| compound | space group | method | remark | mixing energy relative to NbB2 and NbC2 in the P63/mmc structure [meV atom⁻¹] |
|---|---|---|---|---|
| Nb4B7C | P-6m2 | LDA | doubtful: it includes the strain energy of another functional's geometry | -12.09 |
| hexagonal NbBC | P-6m2 | PET-OMAD-S (machine-learned potential) | doubtful: the cell and its end members may not have kept one structure | -285.6 |